Simulation summary

Crystal; Symmetry; System; Functional; Remark; Result
silyl-transfer reaction TiCl₄ + SiHCl₃ → Ti(SiCl₃)Cl₃ + HCl in the gas phase; -; -; transition-state theory with Eckart tunneling on PW6B95-D3(BJ)//ωB97X-D3(BJ); not checked against measurements; "log10 of the rate constant in cm³ molecule⁻¹ s⁻¹ (100 °C, high-pressure limit) -41.0; log10 of the rate constant in cm³ molecule⁻¹ s⁻¹ (200 °C, high-pressure limit) -35.3; log10 of the rate constant in cm³ molecule⁻¹ s⁻¹ (300 °C, high-pressure limit) -31.5; log10 of the rate constant in cm³ molecule⁻¹ s⁻¹ (400 °C, high-pressure limit) -28.9"
MoOF₃(ads) → MoOF₂(ads) + F(ads) on the Mo(111) surface; -; -; harmonic transition-state theory on optB88-vdW//rev-vdW-DF2; "the same calculation in rev-vdW-DF2 missed its lab check on barriers; no saddle was found on the path"; log10 of the backward rate constant in s⁻¹ (300 °C, per site at unit coverages) 8.1
monoclinic HfO2; P21/c; La on Hf's site next to interstitial H, net spin 0 μB at charge 0 and 1 μB at charge -1; DFT-HSE06; "one charge is never the lowest (negative U); from an extrapolated curve; such barriers missed their lab check, and real ones can be far lower"; "classical capture barrier from the configuration-coordinate curves (electron capture at charge 0) 0.14 eV; Marcus capture barrier (electron capture at charge 0) 0.15 eV"
GaAs(110) surface without adsorbates; -; "reaction CBr4(g) → CBr3* + Br* (dissociative adsorption; CBr3 goes to the As atom and Br to the Ga atom) at two bonded surface atoms (bare Ga and bare As), surface cell area 1.35 nm²"; rev-vdW-DF2//r²SCAN+rVV10; not checked against measurements; "adsorption energy before reaction (negative if bound) -0.55 eV; reaction energy (from the separated reactants to the product) -2.10 eV"
bare non-crystalline InGaZnO₄; -; "surface Ga atom (bonded to 3 O, and to C of the adsorbate; 1.2 Å below the adsorbate-free surface's top heavy atom) beside intact adsorbed CF2, coverage 0.86 × 10¹⁴ cm⁻²"; r²SCAN ΔSCF on r²SCAN+rVV10 geometries; "its lab check passed, but had no case like this; one small patch, and a learned potential made the glass; its calibration, in a metal, may not carry over; at best metastable, as a reacted form is lower; a bond of the surface opens"; core-level Ga 2p3/2 binding energy (from the vacuum level of the adsorbate-free surface, calibrated to one measured line) 1123.32 eV
CCCHCHCHO(ads) → CCCHCCHO(ads) + H(ads) on the Cu(111) surface; -; -; harmonic transition-state theory on RPBE//rev-vdW-DF2; -; "log10 of the forward rate constant in s⁻¹ (200 °C) -0.7; log10 of the forward rate constant in s⁻¹ (300 °C) 1.6; log10 of the forward rate constant in s⁻¹ (400 °C) 3.2; log10 of the backward rate constant in s⁻¹ (300 °C, per site at unit coverages) 7.2"
a-In-Zn-O (cation ratio In:Zn = 1:3); -; "O atom (neighbours Zn at 1.93 Å (which has 4 O), Zn at 2.02 Å (4 O), Zn at 2.04 Å (4 O), Zn at 2.20 Å (4 O); H at 2.30 Å; 2.3 Å from the defect) with the most spin in its sphere at an O vacancy holding two H (charge +1; as two H on metals; the missing O was bonded to 4 Zn; nearest metals Zn at 1.7 Å, Zn at 2.0 Å, Zn at 2.5 Å, Zn at 3.2 Å and Zn at 3.5 Å)"; LAK on r²SCAN geometries; "a learned potential made the glass; the structure isn't a minimum in HSE06; this form is never the stable one in HSE06"; "net s spin on the atom (in its PAW sphere) 0.005 electrons; net p spin on the atom (in its PAW sphere) 0.189 electrons"
clean NiAl(110); -; "C atom (bonded to O and Co; one of 2 alike) of intact adsorbed Co(CO)3(NO), coverage 1.08 × 10¹⁴ cm⁻²"; RPBE ΔSCF on r²SCAN+rVV10 geometries; not checked against measurements; core-level C 1s binding-energy shift (relative to C bonded to O and Co in gaseous Co(CO)3(NO), after adding the adsorbate-free surface's work function) -2.72 eV
β-Si₃N₄(0001) slab with surface densities of 6.0 nm⁻² for Cl and 6.0 nm⁻² for NH; -; Mo(CO)6 adsorbed, 1.50 nm² supercell, gas pressure 10 Pa; transition-state theory on optB88-vdW//r²SCAN+rVV10; not checked against measurements; log10 of the equilibrium fractional coverage by the intact molecule, ignoring reactions (250 °C) -8.9
h-boron nitride; P6₃/mmc; point defect Se_N; G0W0 from r²SCAN + r²SCAN+rVV10 relaxation energies; "the host's gap may be too narrow; not converged with the cell's size; not checked against measurements"; "transition level above valence band (+1/0) 4.23 eV; transition level above valence band (0/-1) 4.64 eV"
K–Te pair (neutral atoms, isolated); -; stationary Te atom bombarded by K at the stated lab energy, classical treatment, repulsive wall only, lowest state found; scalar-relativistic r²SCAN; not checked against measurements; "nuclear stopping cross section (at 131 eV) 231 eV Å²; nuclear stopping cross section (at 392 eV) 406 eV Å²; nuclear stopping cross section (at 1306 eV) 676 eV Å²; nuclear stopping cross section (at 3919 eV) 994 eV Å²"
AlN (wurtzite), Sb content 4.17% of cation sites; -; zero stress, one Al₄₆Sb₂N₄₈ special quasirandom structure (SQS); DFT-r2SCAN; -; longitudinal sound speed along c at open circuit 10.35 km/s
Heusler Ni₂NbAl; -; -; RPBE; "not checked against measurements; the lattice has imaginary phonons at 295 K in one or more functionals"; "Fermi surface area summed over both spins 23.5 Å⁻²; mean Fermi velocity 3.54 ×10⁵ m/s; density of states at the Fermi level 0.596 states/(eV atom)"
reaction Ru(dmbd)(CO)2* → Ru(CO)2* + dmbd* on Ru(10-15); -; dmbd: 2,3-dimethylbutadiene; harmonic transition-state theory on RPBE//rev-vdW-DF2; -; log10 of the backward rate constant in s⁻¹ (300 °C, per site at unit coverages) 3.9
aqueous conversion of [Ti(C6H11NO4)(OH)2] (distorted octahedral, singlet, ligand bound by 1 alcohol O, 1 alcohol OH, 1 amine N and 1 carboxyl O, protonated at coordinated alcohol O) to [Ti(C6H10NO4)(OH)] (trigonal bipyramidal, singlet, ligand bound by 2 alcohol O, 1 amine N and 1 carboxyl O); -; "balanced by liquid water; ligand, in any protonation state: bicinate"; PBE0-D3(BJ)/SMD//B3LYP-D4 with no outer waters; not checked against measurements; standard Gibbs energy change at 25 °C -1.0 kJ/mol
gaseous W(O)Me2; -; name: dimethyloxotungsten; PBE0-D3(BJ)//ωB97X-D3(BJ); a ground state's spin is unsure; electronic energy of the singlet relative to the triplet 0.20 eV